Computed values

Within r²SCAN with HSE06 band edges, N on O's site in Y4Al2O9 (P21/c) (site 4e at 0.43 0.24 0.62) is found to have an emission bandwidth at 300 K for electron capture by a center of charge 0 of 0.76 eV.